We ran r²SCAN on germanium-doped P6₃mc InN with 1.39% substitution on the indium sublattice (4.5×10²⁰ dopant atoms/cm³) (non-SOC calculation, ordered array of neutral impurities, host at its undoped r2SCAN lattice constants) (remark: not checked against measurements) and found that its height of the Fermi level above the conduction band bottom for rigid-band doping of the pure crystal to the same free-electron density is 1.253 eV and its g(EF) of the undoped host in the rigid-band model at equal electron concentration is 1.1e+21 per eV per cm³.

We ran r2SCAN+rVV10 on a surface O atom (bonded to Ti, and to Ti of the adsorbate; level with the adsorbate-free surface's top heavy atom; one of 2 alike) beside the adsorbed product of the step O-H* + O-TiBr3* → (O)2TiBr2* + HBr (earlier: TiBr4 binds at O-H and loses Br as HBr) on TiO2(001) (anatase, hydroxylated, terminal OH at 4.7 nm⁻²) (θ = 0.78 nm⁻²) (remark: the real surface's full reconstruction is left out; the product may have lower forms) and found that its internuclear distance of the oxygen-titanium bond is 1.83 Å and its O–Ti bond length to the adsorbate is 1.76 Å.

When the aqueous oxidation of the Ge-Si bond of Ge(SiH3)(OH)2-SiH3 (a cluster model of SiGe) by H2O2 with NH3 (3 further explicit waters, etchant at 1 mol/L, its parts already together, multistep oxidation) is calculated with ωB97M-V/C-PCM//B3LYP-D4 (remark: this method missed its lab check; ωB97M-V's barriers for Ge and SiGe are far above those from measured etch rates), the Δ‡G at 25 °C (greatest increase from the reactants or any preceding local minimum) is 45.4 kJ mol⁻¹ and the decadic logarithm of the Eyring–Polanyi rate per bond in s⁻¹ at 25 °C with the pre-formed etchant complex at 1 mol dm⁻³ is 4.8.

When gaseous SnCl2(OEt) (name: dichloro(ethoxo)tin) is calculated with binary-encounter-Bethe (BEB) theory on G0W0 levels//ωB97X-D3(BJ) (remark: not checked against measurements), the total electron impact ionisation cross-section at 10 eV is 0.0499 Å², the total electron impact ionisation cross-section at 12 eV is 0.401 Å², the total electron impact ionisation cross-section at 15 eV is 2.56 Å², the total electron impact ionisation cross-section at 20 eV is 6.82 Å², the total electron impact ionisation cross-section at 30 eV is 12.7 Å² and the total electron impact ionisation cross-section at 50 eV is 17.3 Å².